(20-1)-oriented TiSi39C40 surface (#6) | DFT (r2SCAN) (remark: may be polar) | surface energy: 3.73 J/m2
Bi6Ba5O18 (#12) | DFT (r2SCAN) | bulk modulus: 120 GPa